First-principles data

With rVV10, we obtain for Ir7Pd2 (P-31m) an average DOS within approximately ±0.2 eV of the Fermi level of 1.176 states/eV per atom. Calculations on RuAl2 (I4/mmm, #139) (-1% uniaxial deformation along [110]) with r2SCAN yield a spectral reflectance at 589 nm of 43.34 %, a refractive index n (λ = 589 nm) of 4.659, an extinction coefficient at 589 nm of 0.932, a refractive index n (λ = 193 nm) of 2.299 and an extinction coefficient at 193 nm of 2.449. Calculations on Ta4SnC2S (P-6m2) with mBEEF yield an atomic volume of 14 Å³ per atom. Calculations on UCo2Ge2 (I4/mmm, #139) ((001) biaxial strain, ε = +1.6%) with r2SCAN yield a calculated VBM–CBM gap of 0.0 eV. Experimentally, unstrained UCo2Ge2 (LT, ThCr2Si2 type, I4/mmm) has a band gap of 0 eV (a metal, no gap). Calculations on lead bromochloride (Cmmm, #65) with PET-MAD-S 1.6 (machine-learned potential) (remark: without LO-TO splitting) yield a maximum zone-center phonon frequency (no LO-TO splitting) of 220 cm^-1. Calculations on TiIn2AlO6 (R3, #146) ((0001) biaxial strain, ε = -1%) with PBEsol yield a net magnetization of 0.1 μ_B/atom. Calculations on Ni3Cu7 (Cm) with PET-OMat-S (machine-learned potential) yield a formation energy from the elements of 0.0 eV atom⁻¹. With PBEsol, we obtain for Ta3Nb4Fe (P4/mmm) (spins ferromagnetic) a calculated VBM–CBM gap of 0.0 eV. With r2SCAN, we obtain for Au7Zn2 (P-31m, #162) (same cell size and shape as Au7Ni2) an average DOS within approximately ±0.2 eV of the Fermi level of 0.288 states/eV per atom. With r2SCAN, we obtain for Mo4AlRuN2 (P-6m2, #187) (-0.5% uniaxial deformation along [11-20]) an atomic volume of 13 Å³ per atom. Calculations on Sb2CrO2S3 (I4/mmm) (spins alternating (101) planes) with r2SCAN yield a net magnetization of 0.0 μ_B/atom. With PET-OMat-S (machine-learned potential), we obtain for Hf5TiRh4 (P4/mmm, #123) a bulk modulus B of 155 GPa.